formula, symmetry, functional, result
triclinic Ta₃Ti₄Al₃Ca₁₀Si₁₀O₅₀, "P-1, triclinic", r2SCAN meta-GGA, electron occupation of the 3p subshell per silicon atom 0.9; occupied Si 3p band center relative to the valence band maximum -4.13 eV; electron occupation of the 2p subshell per oxygen atom 5.1; occupied O 2p band center relative to the valence band maximum -2.38 eV
rhombohedral VTl₃NaCl₆, "R-3m, rhombohedral", r2SCAN+U+rVV10 shifted to the HSE06 gap, "real part of the refractive index at 589 nm with the electric field perpendicular to c 1.97; n (E ∥ c, λ = 589 nm) 1.89"